Calculations on a neutral vacancy on the molybdenum sublattice (V_Mo) (site 3 of 3) in NbWMo₆ (space group P4/mmm, No. 123) (pure-element reservoirs, 32-atom supercell) with hybrid DFT (HSE06) (remark: doubtful: it includes the strain energy of another functional's geometry) yield an E_f of 3.97 eV.
With PET-OMat-S (machine-learned potential), we obtain for a neutral Si-on-V antisite in V2MoSi (space group P42/mmc) (32-atom cell, from the pure elements) an E_f of 0.73 eV.